formula  space group  functional  net magnetic moment μ [μB per atom]
La$_{6}$InHf$_{10}$Se$_{6}$S$_{20}$  No. 12  r²SCAN  0.00
AcNiAl  No. 129  r²SCAN  0.00
orthorhombic beryllium silicon nitride  No. 33  r²SCAN  0.00
LiBa3TeF5  P4/nmm  r²SCAN  0.00